First-principles data

Task: estimate the r2SCAN+D3(BJ) result for the In₂Ga₃AsSb₄(11-20) surface (space group R3m) (film thickness 6.6 Å).
Answer: CBM depth below vacuum 4.47 eV

Q: What does optB88-vdW give for the Sc₂Zr₂O₇(010) surface (space group C2/m) (film thickness 13.3 Å)?
A: The CBM depth below vacuum is 3.03 eV.